First-principles data

## Cr3MnAl2 (space group P4mm, #99)
r2SCAN results
V/N: 13.7 A^3/atom

## NaBi5Nb4O18 (space group Cm, #8)
r2SCAN+rVV10 results
V/N: 13.3 A^3/atom

## strontium hexafluorozirconate (SrZrF6) (space group Cmme, #67)
r2SCAN results
V/N: 13.8 A^3/atom

## eta-Zr3Zn3O
r2SCAN results
V/N: 15.7 A^3/atom